With DFT-PBEsol, we obtain for TaCs₂OCl₅ (space group I4mm, #107) (remark: without LO-TO splitting) a highest-frequency Γ mode without LO–TO splitting of 902 cm-1.
Calculations on Pd₂Ti (space group I4/mmm, #139) (-3% uniaxial strain along [001], other dimensions held) with MEAM (force field) (remark: without LO-TO splitting) yield a highest-frequency Γ mode without LO–TO splitting of 297 cm-1.
Calculations on InScY₂N₄ (space group Pmmm, #47) with DFT-r2SCAN (remark: without LO-TO splitting) yield a highest-frequency Γ mode without LO–TO splitting of 605 cm-1.
With DFT-PBEsol, we obtain for Ga₂InSc₃N₆ (space group P3m1, #156) (remark: without LO-TO splitting) a highest-frequency Γ mode without LO–TO splitting of 659 cm-1.
With DFT (LDA), we obtain for AlBN₂ (space group Pm, #6) (+2% uniaxial strain along [100], other dimensions held) (remark: without LO-TO splitting) a highest-frequency Γ mode without LO–TO splitting of 1374 cm-1.
Calculations on IrRhZnGa (space group F-43m) (+3% biaxial strain in the (110) plane, other dimensions held) with MACE-MPA-0 (machine-learned potential) (remark: without LO-TO splitting) yield a highest-frequency Γ mode without LO–TO splitting of 176 cm-1.
Calculations on Sc₃As₂S (space group Immm, #71) with DFT-r2SCAN (remark: without LO-TO splitting) yield a highest-frequency Γ mode without LO–TO splitting of 277 cm-1.
Calculations on TiSrSb (space group I4/mmm, #139) (+0.5% biaxial strain in the (110) plane) with DFT-r2SCAN (remark: without LO-TO splitting) yield a highest-frequency Γ mode without LO–TO splitting of 218 cm-1.
With DFT-r2SCAN, we obtain for NbLuMg₂O₆ (space group R3, #146) (remark: without LO-TO splitting) a highest-frequency Γ mode without LO–TO splitting of 751 cm-1.
Calculations on Al₃CuRu₂ (space group Cmmm, #65) with HISS (remark: without LO-TO splitting) yield a highest-frequency Γ mode without LO–TO splitting of 399 cm-1.
Calculations on Sn7Sb (space group I-42m) with PET-OMAD-S (machine-learned potential) (remark: without LO-TO splitting) yield a highest-frequency Γ mode without LO–TO splitting of 139 cm-1.
Calculations on lutetium pyrogermanate (space group C2/m, #12) with HISS (remark: without LO-TO splitting) yield a highest-frequency Γ mode without LO–TO splitting of 1030 cm-1.
Calculations on LuNbO4 (space group P2/c) with r2SCAN+D3(BJ)-ATM (remark: without LO-TO splitting) yield a highest-frequency Γ mode without LO–TO splitting of 809 cm-1.
With DFT-PBEsol, we obtain for AgMgCsTe₂ (space group Cmme, #67) (remark: without LO-TO splitting) a highest-frequency Γ mode without LO–TO splitting of 286 cm-1.
Calculations on ordered Mg₀.₅Zn₀.₅Ga₃ (space group P4/mmm, #123) with DFT-r2SCAN (remark: without LO-TO splitting) yield a highest-frequency Γ mode without LO–TO splitting of 236 cm-1.
Calculations on SrAgBi (space group P63/mmc) with optB88-vdW (remark: without LO-TO splitting) yield a highest-frequency Γ mode without LO–TO splitting of 139 cm-1.